Computed values

formula, space group, theory, density of electronic states g(E) within roughly 0.4 eV on either side of the Fermi level [states/eV per atom], "E_mix (ref. La2Mg5Si3 and Ba2Mg5Si3, both P4mm) [meV atom⁻¹]"
tetragonal BaLa3Mg10Si6, "I4mm, tetragonal", r2SCAN meta-GGA, 0.376, 21.56